First-principles data

We ran r2SCAN on Hf2IrGe2 (space group C2/m) and found that its mean interband ε2 from 800 to 2500 nm is 26.
When PtRhZr2 (space group Amm2, orthorhombic) is calculated with r2SCAN, the mean interband ε2 from 800 to 2500 nm is 37.
We ran r²SCAN+rVV10 on NaCl-type NdSe and found that its mean interband ε2 from 800 to 2500 nm is 1.2.
When Hf3RhAu2Al3 (space group P-62m) is calculated with r2SCAN, the mean interband ε2 from 800 to 2500 nm is 31.
We ran r2SCAN on ZnIr2Sc2 (space group Immm, orthorhombic) and found that its mean interband ε2 from 800 to 2500 nm is 32.
We ran r2SCAN on In3Rh2Y2 (space group C2/m, monoclinic) and found that its mean interband ε2 from 800 to 2500 nm is 34.
When Ni2PtAu (space group Pmmm) is calculated with r2SCAN, the mean interband ε2 from 800 to 2500 nm is 48.
We ran r2SCAN on Pd2Cu5Au2 (space group C2/m) and found that its mean interband ε2 from 800 to 2500 nm is 21.